DFT results

Task: estimate the HSE06 result for Ca2Pd3 (space group Cmce).
Answer: density of states within about 0.2 eV of the Fermi energy 0.216 states/eV per atom

Task: estimate the HSE06 result for Mg4Sc3Ag(110) (space group P4/mmm) (4.9 Å film).
Answer: calculated energy gap 0.0 eV

Q: What does r2SCAN give for ordered Cd0.5Zn0.5Se0.75Te0.25 (space group Pm)?
A: The unit-cell parameter a is 6.984 Å, the cell length b is 4.242 Å and the c-axis length is 7.338 Å.

Task: estimate the vdW-DF-cx result for V_Pd× (site 5 of 7) in Pd13In3 (space group Amm2) (32-atom cell, Pd-rich) (remark: doubtful: it includes the strain energy of another functional's geometry).
Answer: energy of formation 1.6 eV